Calculated properties

NaHgSbTe4 [No. 82] was studied in MACE-MPA-0 (machine-learned potential) (remark: doubtful: it relaxed to a cell whose proportions differ from the given one's by over 8%), where its C44 equals 6.34 GPa, its Hill-averaged Poisson ratio equals 0.344, its longitudinal acoustic velocity (polycrystalline average) equals 1.714 km s⁻¹, its polycrystalline shear wave velocity equals 0.837 km s⁻¹ and its elastic-constant Debye temperature TD equals 81.43 K.
Within SevenNet-0 (machine-learned potential), TiPb2O6 [No. 162] is found to have a C44 of 92.35 GPa, a Hill-averaged Poisson ratio of 0.291, a longitudinal acoustic velocity (polycrystalline average) of 5.084 km s⁻¹, a polycrystalline shear wave velocity of 2.762 km s⁻¹ and an elastic-constant Debye temperature TD of 393.8 K.
Within MACE-MPA-0 (machine-learned potential), Pt2Co3 [No. 166] is found to have a C44 of 93.53 GPa, a Hill-averaged Poisson ratio of 0.296, a longitudinal acoustic velocity (polycrystalline average) of 5.093 km s⁻¹, a polycrystalline shear wave velocity of 2.740 km s⁻¹ and an elastic-constant Debye temperature TD of 384.8 K.
Sr2HfS4 [I4/mmm] was studied in MACE-MPA-0 (machine-learned potential), where its C44 equals 26.24 GPa, its Hill-averaged Poisson ratio equals 0.296, its longitudinal acoustic velocity (polycrystalline average) equals 4.894 km s⁻¹, its polycrystalline shear wave velocity equals 2.634 km s⁻¹ and its elastic-constant Debye temperature TD equals 296.3 K.
Ra2MgF6 [No. 139] was studied in PET-MAD-S 1.6 (machine-learned potential), where its C44 equals 23.83 GPa, its Hill-averaged Poisson ratio equals 0.313, its longitudinal acoustic velocity (polycrystalline average) equals 3.738 km s⁻¹, its polycrystalline shear wave velocity equals 1.949 km s⁻¹ and its elastic-constant Debye temperature TD equals 254.6 K.
Within SevenNet-l3i5 (machine-learned potential), SrCa2N2 [No. 164] is found to have a C44 of 40.43 GPa, a Hill-averaged Poisson ratio of 0.316, a longitudinal acoustic velocity (polycrystalline average) of 5.383 km s⁻¹, a polycrystalline shear wave velocity of 2.793 km s⁻¹ and an elastic-constant Debye temperature TD of 349.7 K.
GaAl3As3Sb [No. 160] was studied in GFN1-xTB (tight binding), where its C44 equals 23.86 GPa, its maximum zone-centre vibrational frequency of the computational cell equals 344.5 cm-1, its Hill-averaged Poisson ratio equals 0.305, its empirical Vickers hardness estimate equals 3.727 GPa, its longitudinal acoustic velocity (polycrystalline average) equals 4.444 km s⁻¹ and its polycrystalline shear wave velocity equals 2.354 km s⁻¹.
Within PET-MAD-S 1.6 (machine-learned potential), HfPd2Si [No. 194] is found to have a C44 of 78.32 GPa, a Hill-averaged Poisson ratio of 0.306, a longitudinal acoustic velocity (polycrystalline average) of 5.072 km s⁻¹, a polycrystalline shear wave velocity of 2.681 km s⁻¹ and an elastic-constant Debye temperature TD of 353.2 K.
Within PET-OMat-S (machine-learned potential), Y4MoAl3 [No. 139] is found to have a C44 of 54.26 GPa, a Hill-averaged Poisson ratio of 0.296, a longitudinal acoustic velocity (polycrystalline average) of 4.787 km s⁻¹, a polycrystalline shear wave velocity of 2.578 km s⁻¹ and an elastic-constant Debye temperature TD of 300.6 K.
Within PET-MAD-S 1.6 (machine-learned potential), MgCdZn2S4 [No. 160] is found to have a C44 of 18.87 GPa, a Hill-averaged Poisson ratio of 0.341, a longitudinal acoustic velocity (polycrystalline average) of 5.049 km s⁻¹, a polycrystalline shear wave velocity of 2.479 km s⁻¹ and an elastic-constant Debye temperature TD of 297.0 K.
GaSnSb [No. 164] was studied in SevenNet-l3i5 (machine-learned potential), where its C44 equals 7.27 GPa, its Hill-averaged Poisson ratio equals 0.351, its empirical Vickers hardness estimate equals 1.522 GPa, its longitudinal acoustic velocity (polycrystalline average) equals 2.860 km s⁻¹, its polycrystalline shear wave velocity equals 1.371 km s⁻¹ and its elastic-constant Debye temperature TD equals 144.5 K.
In3Al3P5Sb [No. 156] was studied in PET-MAD-S 1.6 (machine-learned potential), where its C44 equals 30.37 GPa, its Hill-averaged Poisson ratio equals 0.288, its empirical Vickers hardness estimate equals 4.989 GPa, its longitudinal acoustic velocity (polycrystalline average) equals 5.265 km s⁻¹, its polycrystalline shear wave velocity equals 2.874 km s⁻¹ and its elastic-constant Debye temperature TD equals 329.5 K.
Within MACE-MPA-0 (machine-learned potential), ZrCuGa2 [No. 129] is found to have a C44 of 52.13 GPa, a Hill-averaged Poisson ratio of 0.285, a longitudinal acoustic velocity (polycrystalline average) of 4.943 km s⁻¹, a polycrystalline shear wave velocity of 2.711 km s⁻¹ and an elastic-constant Debye temperature TD of 351.2 K.
Cd3N2 [P63/mmc] was studied in DFT-PBEsol, where its C44 equals 32.79 GPa, its Hill-averaged Poisson ratio equals 0.381, its longitudinal acoustic velocity (polycrystalline average) equals 4.369 km s⁻¹, its polycrystalline shear wave velocity equals 1.914 km s⁻¹ and its elastic-constant Debye temperature TD equals 255.3 K.
ScTiCo4Al2 [No. 123] was studied in MACE-MPA-0 (machine-learned potential), where its C44 equals 108.1 GPa, its Hill-averaged Poisson ratio equals 0.268, its longitudinal acoustic velocity (polycrystalline average) equals 6.942 km s⁻¹, its polycrystalline shear wave velocity equals 3.909 km s⁻¹ and its elastic-constant Debye temperature TD equals 553.0 K.
Within MACE-MPA-0 (machine-learned potential), Mo4SnPN2 [No. 187] (remark: doubtful: it relaxed to a cell whose proportions differ from the given one's by over 8%) is found to have a C44 of 74.24 GPa, a Hill-averaged Poisson ratio of 0.325, a longitudinal acoustic velocity (polycrystalline average) of 4.956 km s⁻¹, a polycrystalline shear wave velocity of 2.526 km s⁻¹ and an elastic-constant Debye temperature TD of 352.4 K.